Computed values

Formula & Symmetry & System & Theory & Surface formation energy [J m-2] \\
\hline
(010) ordered Sc$_{0.5}$In$_{0.5}$N surface & #12 & 4.8 Å slab & DFT-LDA & 2.58 \\